{"formula": "K2PdC2", "sg": "P63/mmc", "xc": "r²SCAN", "magnetic moment per atom [μB/atom]": 0.00}
{"formula": "TlVCl3", "sg": "Pnma", "xc": "r2SCAN+U", "heat of formation [eV per atom]": -1.46}